Computed values

We ran r2SCAN+rVV10 on a CoPS(010) slab (#31) (4.4 Å film) and found that its computed VBM–CBM gap is 0.00 eV. In the lab, bulk CoPS (pyrite-type derivative, tetragonal) shows a band gap of 0.4 eV (298 K).